Simulation summary

compound	functional	remark	segregation energy from the same defect in bulk CoSi2 (negative if bound) [eV]
diffusion of the interstitial C along the Σ11 (113)[1-10] symmetric tilt grain boundary in fluorite CoSi2	RPBE	not checked against measurements; the defect's lowest form includes an antisite, and might come apart; some host atoms leave their sites in the lowest form	-0.93